Calculated properties

At the r2SCAN level, β-phase Ga2O3 (C2/m) doped on Ga sites to Ti/(Ti + Ga) = 1.67 at.% (6.3×10²⁰ Ti atoms/cm³) (r2SCAN cell dimensions of the dopant-free crystal, periodic neutral dopants on 6-coordinate sites with O ligands, spin-orbit effects excluded) (remark: not checked against measurements; dopant states pin the Fermi level, so the carrier count is an estimate) shows a mean position of the second-lowest majority-spin-channel Ti-d state in the conduction band with respect to the valence-band top of 4.42 eV, a minimum energy of the second-lowest majority-spin Ti d band within the conduction band, measured from the valence-band edge of 4.28 eV, an upper band edge of the 2nd-lowest Ti d level (majority spin) in the CB above the VB edge of 4.54 eV, a filling of the second majority-spin Ti d level counted up from the lowest, in the conduction band of 0.0 % and a fraction of the second-lowest majority-spin Ti d conduction-band state localized on Ti of 77 %.